Calculated properties

Formula; Symmetry; System; Functional; Remark; Result
PtSnO; R-3m; -; r2SCAN+rVV10; -; cell volume per atom 19 A^3/atom
GaTi3O6; Pmma; -; r2SCAN+U; -; "calculated density 4.51 g/cm³; formation energy with respect to competing phases 37 meV atom⁻¹; total DOS at the Fermi energy 0.18 per eV per atom"
lithium metagallate; I-42d; -; r2SCAN+rVV10; -; bulk modulus K 101 GPa
Li3Mn2(CO3)3F; Cc; -; a test of r2SCAN+U's magnetic order (no splitting calculated); not an altermagnet, but too close in energy to one to be ranked; average altermagnetic spin splitting (HSE06) 0.000 eV
MnF3; P6/m; start: HSE06; G0W0 from HSE06; -; "bandgap from single-shot GW on top of HSE06 3.85 eV; minimum direct quasiparticle gap within a single spin channel (G_0W_0, HSE06 starting point) 5.07 eV; CBM spin splitting ΔE_CBM (G₀W₀/HSE06) 2.49 eV; energy separation between spin-up and spin-down valence band maxima from one-shot GW on HSE06 3.15 eV"
Be4Al5V3O16; Pm; -; r2SCAN+U; the magnetic order is undecided; "highest magnetic moment on any atom 1.56 Bohr magnetons; magnetization 0.10 T; energetic preference for ferromagnetism over the lowest-lying alternative ordering -1 meV per magnetic atom"
Ti3VO5; Cm; -; r2SCAN; the magnetic order is undecided; "highest magnetic moment on any atom 1.75 Bohr magnetons; magnetization 0.00 T; magnitude of the spin polarization at the Fermi level 0.00 %; energetic preference for ferromagnetism over the lowest-lying alternative ordering -1 meV per magnetic atom"
lithium tetraiodoindate(100); P2_1/c; -; r2SCAN+rVV10; -; surface energy per unit area 0.1 J m⁻²
MgB2O4; C2/c; -; r2SCAN; -; bulk modulus K 139 GPa
SrNi5P3; Cmcm; -; r2SCAN; -; magnetic moment 0.0 Bohr magnetons per atom
ScIn3O6; C2; -; r2SCAN; -; enthalpy of formation -2.3 eV per atom
NiSn2O5; Cc; -; r2SCAN+U+rVV10; -; enthalpy of formation -1.7 eV per atom
CoGaNbS4; P-4m2; -; r2SCAN+rVV10; -; enthalpy of formation -0.8 eV per atom
Sc5Si2; C2/m; -; r2SCAN; -; enthalpy of formation -0.5 eV per atom
Ga2Al4O7; P-3; -; r2SCAN; -; calculated smallest direct gap 2.10 eV
Mg2NiRh5B2; P4/mbm; -; r2SCAN; -; "calculated density 8.58 g/cm³; formation energy with respect to competing phases -32 meV atom⁻¹; cohesive energy (E_coh) 5.26 eV per atom; total DOS at the Fermi energy 0.37 per eV per atom"